| Compound | Symmetry | Functional | Result |
|---|---|---|---|
| TiCuGe2 | P4/nmm | r2SCAN meta-GGA | elastic stiffness constant C11 214 GPa; elastic stiffness constant C12 95.4 GPa; elastic stiffness constant C13 84.2 GPa; elastic stiffness constant C33 188 GPa; elastic stiffness constant C44 89.0 GPa; elastic stiffness constant C66 95.5 GPa |
| Sc2Mo3Si4 | Pnma | r2SCAN meta-GGA | elastic stiffness constant C11 341 GPa; elastic stiffness constant C12 84.1 GPa; elastic stiffness constant C13 106 GPa; elastic stiffness constant C22 337 GPa; elastic stiffness constant C23 123 GPa; elastic stiffness constant C33 299 GPa |
| SnNb2Te4 | P2_1/c, monoclinic | r²SCAN+rVV10 | elastic stiffness constant C11 132 GPa; elastic stiffness constant C12 35.7 GPa; elastic stiffness constant C13 10.1 GPa; elastic stiffness constant C22 141 GPa; elastic stiffness constant C23 11.9 GPa; elastic stiffness constant C33 33.0 GPa |
| V2Ru5As | Pbam, orthorhombic | r2SCAN meta-GGA | elastic stiffness constant C44 179 GPa; elastic stiffness constant C55 179 GPa; elastic stiffness constant C66 102 GPa |
| Au4SnSb | P1, triclinic | r2SCAN meta-GGA | elastic stiffness constant C24 -1.7 GPa; elastic stiffness constant C25 0.4 GPa; elastic stiffness constant C26 0.0 GPa; elastic stiffness constant C34 2.6 GPa; elastic stiffness constant C35 0.0 GPa; elastic stiffness constant C36 0.2 GPa |
| CsVO2(SeO3) | P2_1, monoclinic | r2SCAN meta-GGA | elastic stiffness constant C46 -3.4 GPa |
| V5Se2S6 | C2/m, monoclinic | r2SCAN meta-GGA | elastic stiffness constant C46 5.7 GPa |
| KFe4HC13O13 | Cc, monoclinic | r²SCAN+rVV10 | elastic stiffness constant C44 8.3 GPa; elastic stiffness constant C55 9.2 GPa; elastic stiffness constant C66 4.8 GPa; elastic stiffness constant C15 0.5 GPa; elastic stiffness constant C25 -0.3 GPa; elastic stiffness constant C35 0.7 GPa |
| C12H10MnN2O6 | C2/c, monoclinic | r²SCAN+rVV10 | elastic stiffness constant C44 7.9 GPa; elastic stiffness constant C55 7.9 GPa; elastic stiffness constant C66 13.3 GPa; elastic stiffness constant C15 2.5 GPa; elastic stiffness constant C25 5.7 GPa; elastic stiffness constant C35 1.7 GPa |
| HfTe5 (hafnium pentatelluride) | Cmcm, orthorhombic | r²SCAN+rVV10 | elastic stiffness constant C11 88.7 GPa; elastic stiffness constant C12 4.9 GPa; elastic stiffness constant C13 23.1 GPa; elastic stiffness constant C22 30.9 GPa; elastic stiffness constant C23 5.0 GPa; elastic stiffness constant C33 73.4 GPa |
| FrP3O8 | P-3, trigonal | r2SCAN meta-GGA | elastic stiffness constant C15 3.0 GPa |
| Na2UO2(BO3) | Cmcm, orthorhombic | r²SCAN+U | elastic stiffness constant C44 50.3 GPa; elastic stiffness constant C55 31.4 GPa; elastic stiffness constant C66 26.2 GPa |
| La15GdO24 | C2, monoclinic | r2SCAN meta-GGA | elastic stiffness constant C46 -0.2 GPa |
| TiMn4Sn | F-43m, cubic | r2SCAN meta-GGA | elastic stiffness constant C11 125 GPa; elastic stiffness constant C12 22.6 GPa; elastic stiffness constant C44 70.6 GPa |
| Bi6MgNb3O18 | P1 | r2SCAN meta-GGA | elastic stiffness constant C11 167 GPa; elastic stiffness constant C12 24.0 GPa; elastic stiffness constant C13 55.6 GPa; elastic stiffness constant C22 142 GPa; elastic stiffness constant C23 36.3 GPa; elastic stiffness constant C33 107 GPa |
| MgGeP | R-3m, rhombohedral | r2SCAN meta-GGA | elastic stiffness constant C11 109 GPa; elastic stiffness constant C12 51.4 GPa; elastic stiffness constant C13 18.4 GPa; elastic stiffness constant C33 149 GPa; elastic stiffness constant C44 31.0 GPa; elastic stiffness constant C14 -6.7 GPa |